- Ga3Al2N4Sb (Cm), +2% biaxial strain in the (001) plane: DFT (PBEsol) longest center-to-vertex distance in the N coordination polyhedron 2.043 angstrom, ε_zz (z normal to the (001) plane) -2.182 %
- MgWN2 (P63/mmc): MACE-MPA-0 (machine-learned potential) volume per atom 10.0 Å^3/atom
- Ge2Sn3ZnO6 (P4mm): r2SCAN+rVV10 formation energy -1.25 eV per atom
- AgInZnGeTe4 (I-4): r2SCAN meta-GGA orientationally averaged effective hole mass (harmonic average) 0.451 m_e
- Au2Ag2Sn (C2/c): HSE06 hybrid DFT electronic density of states near the Fermi level (within about 0.2 eV) 0.246 states/eV per atom
- Li2ThBi2 (P-3m1), at 2 GPa: LDA (VWN) orientationally averaged effective hole mass (harmonic average) 0.273 m_e
- Sc4SnSe3 (Cmmm), lattice fixed to that of Sc4GeSe3: HSE06 hybrid DFT electronic density of states near the Fermi level (within about 0.2 eV) 0.287 states/eV per atom, VRH shear modulus G 55.62 GPa, VRH-averaged elastic modulus E 140.4 GPa, Hill-averaged Poisson ratio 0.262, longitudinal wave velocity of the polycrystalline aggregate 5.633 km/s, speed of sound (shear waves, polycrystal) 3.200 km/s
- TiW4 (I4/m): r2SCAN meta-GGA electronic density of states near the Fermi level (within about 0.2 eV) 0.557 states/eV per atom, VRH shear modulus G 112.1 GPa, VRH-averaged elastic modulus E 295.0 GPa, elastic constant C11 416.6 GPa, elastic constant C12 209.1 GPa, elastic constant C13 172.2 GPa